First-principles data

monoclinic Al$_{2}$Si$_{2}$O$_{7}$ (C2/c), N dopant on an O site, Wyckoff position 8f (0.22, 0.27, 0.37) | HSE06 (remark: further charges may be stable) | (0/−) thermodynamic transition level above the valence band edge: 2.88 eV | (0/−) thermodynamic transition level below the conduction band edge: 4.31 eV